Computed values

The Mössbauer hyperfine parameters of 151Eu in trigonal C4H6EuN3O7 [P3_221, no. 154] was studied in r2SCAN+rVV10, where its isomer shift against EuF3 (Eu) equals 1.0 mm/s.
Within r2SCAN, the 151Eu Mössbauer spectrum of CeEu2TaO6 [P21/c] is found to have an isomer shift against EuF3 (Eu) of -11.8 mm/s, a quadrupole coupling (Eu) of -15.51 mm/s, a field gradient Vzz (Eu) of -12.3 ×10²¹ V/m² and a field gradient's asymmetry (Eu) of 0.55.